Calculated properties

Q: What does HISS give for the Ti_Sn defect in rutile SnO2 (overall spin moment 1 μB when the defect charge is +1, 0 μB when it is 0) (remark: such barriers missed their lab check, and real ones can be far lower)?
A: The classical e⁻ capture barrier (CCD curve crossing, q_initial = +1) is 0.56 eV.

Q: What does optB88-vdW//rev-vdW-DF2 give for the reaction MoHCp(CO)3* → MoHCp(CO)2* + CO* on Mo(110) precovered with 11.4 H per nm² (1.75 nm² of surface per periodic cell) (remark: the same calculation in rev-vdW-DF2 missed its lab check on clean surfaces' barriers; it may split as it lands; the saddle has no imaginary mode on a rigid slab; DFT didn't follow the whole path; the saddle is mainly another motion than the bond's breaking)?
A: The forward activation barrier from the adsorbed reactant is 0.06 eV.

Q: What does RPBE on r2SCAN geometries give for vacancy-mediated nickel diffusion in MoC (P-6m2, #187) (substitutional on the Mo site, paired with a Mo vacancy, chemical potentials limited by the elemental phases or spontaneous vacancy formation, competing compounds neglected) (remark: the same calculation in r2SCAN missed its lab check; diffusion in real samples may be far faster)?
A: The Mo-rich activation energy for diffusion via equilibrium vacancies is 7.88 eV and the C-rich activation energy for diffusion via equilibrium vacancies is 7.51 eV.

Task: estimate the r2SCAN+rVV10 result for CoSi2(111) with Si–Co–Si trilayer termination and 0.9 Br atoms nm⁻² adsorbed on the initially clean surface (simulation cell with a 1.10 nm² cross-section parallel to the surface).
Answer: mean net atomic charge (Bader) before modification, surface Co that gains 1 added Br neighbors -1.03 e, post-modification mean Bader charge of surface Co bound to 1 added Br -0.73 e, initial mean bond distance to back-bonded Si neighbours, intact bonds, for surface Co that takes up 1 added Br 2.287 Å and d_bb(Co–Si), mean over intact back bonds, after modification, surface Co bonded to 1 added Br 2.336 Å

Q: What does r2SCAN meta-GGA give for an extra F atom in amorphous Ta50N32O18 (in one cell, at the most stable site, with nearby atoms Ta 2.05, Ta 2.08, O 2.69 Å away) (remark: a most stable site has a host atom moved to another place, and a lower one may have been missed; a learned potential made the glass)?
A: The vibrational frequency ν_min of F (lowest of 3 modes, fixed host) is 154 cm^-1, the middle of the three F normal-mode frequencies in a rigid host is 386 cm^-1 and the ω_max of the three F vibrational modes in the frozen-host approximation is 435 cm^-1.

Task: estimate the rev-vdW-DF2 result for the band of the Si-O stretch of OH bonded to Si (the higher in wavenumber of 2 such; one mode per cell) on (0001) face of 4H-SiC with each surface silicon capped by a single OH group (cell covering 1.0 square nanometres) (remark: an idealized termination).
Answer: harmonic wavenumber 910 cm^-1

Task: estimate the r2SCAN+rVV10 result for the Nb_Sb defect in BiSbTe3 (P2/m, #10) (ordered alloy).
Answer: Bader charge of the Nb atom in charge state +2 1.43 e, Bader charge of the Nb atom in charge state +1 1.34 e, Bader charge of the Nb atom in charge state 0 1.22 e and Bader charge of the Nb atom in charge state -1 1.08 e

Task: estimate the optB88-vdW//rev-vdW-DF2 result for the reaction Cu(dmap)* → Cu* + dmap* on Al/Cu-terminated θ-CuAl2(101) (dmap: 1-dimethylamino-2-propoxide) (remark: the same calculation in rev-vdW-DF2 missed its lab check).
Answer: forward activation barrier from the adsorbed reactant 0.35 eV

Task: estimate the G0W0@ωB97X-D3(BJ)//ωB97X-D3(BJ) result for gaseous Ru(CO)(NH3) (name: ammine(carbonyl)ruthenium) (remark: not checked against measurements).
Answer: binding energy of occupied level 13 counted down from the HOMO, degenerate levels counted once 32.4 eV

Q: What does one-shot HSE06 on r2SCAN+rVV10 orbitals and geometries give for an unsupported (110) slab of rutile SnO2 (space group P42/mnm) containing 6 cation layers (1 Zn_Sn and 1 V_O in a bare 2×1 cell of 43 Å², dopants in the first subsurface cation layer) (remark: the same calculation in r2SCAN+rVV10 missed its lab check)?
A: The Zn dopant segregation energy from the center of the film (negative favors segregation) is -0.091 eV per Zn.

Task: estimate the r2SCAN meta-GGA result for vacancy-compensated Ho-doped HfO2 (monoclinic, P21/c) with 18.8% Ho on cation sites and 4.69% vacancies on O sites (fully relaxed, single Hf26Ho6O61 SQS) (remark: not checked against measurements).
Answer: mean optical dielectric constant 4.38

Q: What does r2SCAN+rVV10 give for the reaction O-H* + O-SnCl3* → (O)2SnCl2* + HCl (later ligand exchange; following O-H* + SnCl4 → O-SnCl3* + HCl; the grafted Sn is bonded to one O and one OH of the surface) on amorphous SiO2 surface with an OH density of 4.1 nm⁻² (cell cross-section 1.45 nm² parallel to the surface) (remark: one patch of a glass that a learned potential made)?
A: The zero-point energy correction to the activation energy is -0.08 eV and the ZPE correction to the reaction energy, with separated products as the final state is -0.14 eV.